First-principles data

At the r²SCAN+rVV10 level, C2H4AlCl4Cu (Pna2_1) shows a ⟨V_Bader⟩(Cu) of 13.5 Å³, a ⟨V_Bader⟩(Al) of 4.5 Å³, a ⟨V_Bader⟩(C) of 12.5 Å³, a ⟨V_Bader⟩(H) of 6.4 Å³ and a ⟨V_Bader⟩(Cl) of 31.5 Å³.
According to r²SCAN+U, manganese(III) orthophosphate (C2/c) has a theoretical smallest direct band-gap energy E_g,dir of 1.39 eV.
According to r2SCAN, Ca2Ga3Al5 (P-4m2) has an enthalpy of formation of -0.32 eV atom⁻¹.
At the r2SCAN level, Nb2AuIn (I4/mmm) shows a ρλ along the worst axis of 18.8 ×10⁻¹⁶ Ω m².
According to r²SCAN+rVV10, Cs3InBr6 (P42/m) has a splitting of the top two valence bands of 0.00 eV.
At the r²SCAN+rVV10 shifted to the HSE06 gap level, C14H20N2O2S (P2_1) shows a direct optical absorption onset E_onset at 1 μm⁻¹ of 5.07 eV, a theoretical offset of the absorption onset above the band gap of 0.05 eV, a direct optical absorption onset E_onset at 10 μm⁻¹ of 5.16 eV, an α_dir(589 nm) of 0.00 per μm and a limiting efficiency of a 0.5-micrometre-thick solar cell based on the direct absorption spectrum of 0.0 %.
According to r2SCAN, Cu3InSe4 (I-42m) has a number of electrons in occupied 3d states per Cu atom of 9.6, a DOS-weighted average of E − E_F over occupied Cu 3d states of -2.32 eV, a number of electrons in occupied 5s states per In atom of 1.1, a DOS-weighted average of E − E_F over occupied In 5s states of -6.17 eV, a number of electrons in occupied 5p states per In atom of 1.6 and a number of electrons in occupied 4p states per Se atom of 4.7.
According to r²SCAN+rVV10, S2O6I2F2 (P2_12_12_1) has an electron effective mass along the c axis of 5.3 m_e, an electron m* (∥ b) of 5.5 m_e and an a-axis electron effective mass of 12 m_e.
At the r2SCAN level, LaY4Sc2 (P1) shows a La-5d N(E_F) per eV per La atom of 0.84, a La-4f N(E_F) per eV per La atom of 0.11, an Y-4d N(E_F) per eV per Y atom of 0.93 and a Sc-3d N(E_F) per eV per Sc atom of 1.06.
According to r²SCAN shifted to the HSE06 gap, Y2RuO6 (P2_1/c) has a theoretical offset of the absorption onset above the band gap of 0.16 eV, a direct optical absorption onset E_onset at 10 μm⁻¹ of 1.51 eV, an α_dir(589 nm) of 3.9 per μm and a limiting efficiency of a 0.5-micrometre-thick solar cell based on the direct absorption spectrum of 28.6 %.
According to r²SCAN+U, NaSrCeBr6 (P-31c) has a magnetic moment at the Ce site of 1.01 μ_B.
At the r²SCAN shifted to the HSE06 gap level, Rb2Ni2CoS4 (Fmmm) shows a refractive index along the a axis at 589 nm of 2.72, a refractive index for 589 nm light polarised parallel to the b-axis of 2.71 and a c-axis refractive index at 589 nm of 2.39.
At the r2SCAN level, Mg5ZnIn6 (Immm) shows an intraband plasma frequency of 8.26 eV, a root-mean-square Fermi velocity of 12.7 ×10⁵ m/s, a ρ_0 × λ of 9.59 ×10⁻¹⁶ Ω m², a lowest Drude plasma frequency of 7.65 eV, a largest principal value of ω_p of 8.58 eV and a product of resistivity and electron mean free path along the most favourable axis of 8.97 ×10⁻¹⁶ Ω m².
According to r²SCAN+rVV10, Ba3Sr3Bi2N2 (P63/mmc) has a magnitude of the Sr quadrupole coupling constant of 148 MHz, a frequency of the uppermost Sr NQR line of 24.7 MHz, a N-site V_zz of -0.176 ×10²¹ V/m², a N-site field-gradient asymmetry parameter of 0.00, a magnitude of the N quadrupole coupling constant of 0.087 MHz and a frequency of the uppermost N NQR line of 0.065 MHz.
At the r²SCAN+rVV10 level, Na2In2As3 (C2/m) shows a V/N of 24.6 Å³ per atom.
According to r2SCAN, LaAg5 (P6/mmm) (remark: metallic, and in good metals electrons carry most of the heat) has a carrier thermal conductivity LσT at 300 K calculated with PBEsol of 34 W/mK, a Pugh's ratio B/G of 3.12, a longitudinal wave velocity of 3.68 km s⁻¹, a shear-wave speed c_s of 1.74 km s⁻¹, a mean sound speed of 1.96 km s⁻¹, a Debye temperature (Θ_D) of 211 K and a minimum lattice thermal conductivity κ_min of 0.52 W/mK.